Simulation summary

r²SCAN gives ErZnGa (space group P6₃mc, no. 186) a plasma energy of 2.6 eV, a root mean square Fermi speed of 0.68 ×10⁶ m/s, a coupling weighted logarithmic mean phonon energy of 15 meV, a coupling weighted root mean square phonon energy of 18 meV, a lambda times mean square phonon energy of 30 meV² and a phonon energy below which half of lambda lies of 16 meV.
r²SCAN predicts that Hf2N (space group P-3m1) has a plasma energy of 4.2 eV, a root mean square Fermi speed of 0.39 ×10⁶ m/s, a states of both spins at Fermi level of 0.69 per eV per atom, an electron phonon coupling lambda of 0.59, a transport electron phonon coupling of 0.66 and a phonon energy below which half of the transport coupling lies of 16 meV.
r²SCAN gives tungsten digermanide (WGe₂) (space group Pnma, no. 62) a plasma energy (a) of 1.5 eV, a plasma energy (b) of 1.8 eV and a plasma energy (c) of 1.6 eV.
PBEsol gives Nb5Pd4As4 (space group I4/m) a plasma energy of 2.5 eV, a root mean square Fermi speed of 0.27 ×10⁶ m/s, a coupling weighted logarithmic mean phonon energy of 15 meV, a coupling weighted root mean square phonon energy of 17 meV, a lambda times mean square phonon energy of 150 meV² and a phonon energy below which half of lambda lies of 15 meV.
r²SCAN gives ordered LaCuGe₀.₅Si₀.₅ (space group P-6m2, no. 187) a plasma energy (a) of 2.4 eV and a plasma energy (c) of 1.2 eV.
r²SCAN gives ScAu₃ (space group Pmmn, no. 59) a plasma energy (a) of 5.2 eV, a plasma energy (b) of 5.2 eV and a plasma energy (c) of 3.9 eV.
r²SCAN predicts that Sr₃Ir₄Ga₄ (space group I-43m, no. 217) has a plasma energy of 2.3 eV, a root mean square Fermi speed of 0.32 ×10⁶ m/s, a coupling weighted logarithmic mean phonon energy of 11 meV, a coupling weighted root mean square phonon energy of 14 meV, a lambda times mean square phonon energy of 69 meV² and a phonon energy below which half of lambda lies of 12 meV.
r²SCAN gives TiRhSi (space group Pnma, no. 62) a plasma energy of 2.7 eV, a root mean square Fermi speed of 0.22 ×10⁶ m/s, a coupling weighted logarithmic mean phonon energy of 20 meV, a coupling weighted root mean square phonon energy of 24 meV, a lambda times mean square phonon energy of 400 meV² and a phonon energy below which half of lambda lies of 19 meV.
r²SCAN gives Sc4P3Se (space group Cmmm) a plasma energy (a) of 3.9 eV, a plasma energy (b) of 4.0 eV and a plasma energy (c) of 4.1 eV.
r²SCAN predicts that MgIn₇ (space group Fm-3m, no. 225) has a plasma energy of 8.4 eV, a root mean square Fermi speed of 1.34 ×10⁶ m/s, a states of both spins at Fermi level of 0.38 per eV per atom, an electron phonon coupling lambda of 0.85, a transport electron phonon coupling of 0.76 and a phonon energy below which half of the transport coupling lies of 6.1 meV.
r²SCAN gives La₂InGe₂ (space group P4/mbm, no. 127) a plasma energy (a) of 2.7 eV and a plasma energy (c) of 4.0 eV.
PBEsol+SOC gives Zr5Sb3As (space group P63/mcm) a plasma energy (a) of 2.7 eV and a plasma energy (c) of 3.7 eV.